Computed values

With r²SCAN+D3(BJ)-ATM, we obtain for NaAlP2Se4S2 [P1] a CBM effective mass of 0.42 m₀.